Within ωB97X-D3(BJ), gaseous MoF5(SH) (name: pentafluoro(sulfanyl)molybdenum) is found to have a maximum bond angle θ(F-Mo-S) of 165 deg.

Within ωB97X-D3(BJ), gaseous MoF5(SMe)⁻ (doublet, anion of: pentafluoro(methanethiolato)molybdenum) is found to have a maximum bond angle θ(F-Mo-S) of 179 deg.